Computed values

KSi2N3 in Cmc21; the RPA on formation and cohesion (on PBEsol's orbitals); formation energy E_f at the RPA level: -1.01 eV atom⁻¹; cohesive energy E_coh from ACFDT-RPA: 5.00 eV atom⁻¹
LiSbO3 in C2/m; DFT (r2SCAN); formation energy: -1.84 eV atom⁻¹
Cr2MoO6 in P42/mnm; DFT-PBE; magnetic moment per atom: 0.00 μB per atom
Fr2RbHgF5 in Pmc21; hybrid DFT (HSE06); theoretical minimum vertical gap between the valence and conduction bands: 3.96 eV
CaMnCoGe2 in P4/mmm; DFT (r2SCAN); volumetric mass density: 5.73 g/cc; decomposition energy ΔEd (compound minus competing phases): 30 meV per atom; cohesive energy of the solid: 4.00 eV atom⁻¹; Fermi-level density of states: 0.38 per eV per atom
TlZnF3 in Pm-3m; r2SCAN with spin-orbit coupling; VBM spin splitting (r2SCAN): 0.000 meV; Rashba spin-orbit coupling strength at the top of the valence band in r2SCAN: 0.00 eV Å; r2SCAN spin splitting at the conduction band minimum: 0.000 meV; r2SCAN Rashba coefficient αR at the CBM: 0.00 eV Å; valley splitting at the valence band maximum (r2SCAN): 0.000 meV
LiVO(PO4) in Cmme; r2SCAN+U (remark: the magnetic order is undecided); largest atomic magnetic moment: 0.71 μB; μ_0M_s: 0.00 T; energy advantage of parallel spin alignment over the best alternative arrangement: 0.0 meV per magnetic atom
Rb2PtAs2 in Cmmm; DFT-PBE; magnetic moment per atom: 0.00 μB per atom
Ni4SnSi3 in Pm; DFT (r2SCAN); magnetic moment per atom: 0.00 μB per atom
NiH3AsO6 in P63; r2SCAN+rVV10; volume: 8.4 Å3/atom
LiInGeO4 in Imma; hybrid DFT (HSE06); theoretical minimum vertical gap between the valence and conduction bands: 4.13 eV
HfTeO5 in P-1; hybrid DFT (HSE06); theoretical minimum vertical gap between the valence and conduction bands: 4.52 eV